With ωB97X-D3(BJ), we obtain for gaseous YHCl2⁻ (doublet, anion of: dichlorohydridoyttrium) a R_Y–H of 2.029 Å, a central atom–ligand distance d(Y–Cl) of 2.513 Å, a Cl–Y–Cl angle of 115 degrees, a smallest Cl–Y–H valence angle of 110 degrees and a largest Cl–Y–H bond angle of 111 degrees.